| crystal | space group | system | theory | result |
|---|---|---|---|---|
| cubic W (tungsten) | Pm-3n, #223 | Al_{W} center (12-fold site), 1 in 32 | r2SCAN | DOS within ~0.4 eV of EF 0.428 states/eV per atom |
| orthorhombic FeCo2PtNi4 | Pmmm, #47 | Ni_{Co}[0] center, 32-atom cell | r2SCAN | mean radial shift ⟨Δr⟩ of the defect's first neighbours (negative if inward) -0.001 Å; largest atomic shift in the host crystal 0.016 Å |